With DFT-r2SCAN, we obtain for neutral V_{Fe} in L12 Pt3Fe a M_tot(with vacancy) − M_tot(pristine) of 4.97 Bohr magnetons.
With DFT-r2SCAN, we obtain for neutral V_{Ga} in GaGd3O6 (space group Cmc21) a M_tot(with vacancy) − M_tot(pristine) of 1 Bohr magnetons.
With DFT-PBEsol, we obtain for neutral V_{La} in AgLaSi2 (space group Cmcm) a M_tot(with vacancy) − M_tot(pristine) of 0.00 Bohr magnetons.
Calculations on a neutral O vacancy in ZnGeTeO6 (space group P312) with DFT-r2SCAN yield a M_tot(with vacancy) − M_tot(pristine) of 0.00 Bohr magnetons.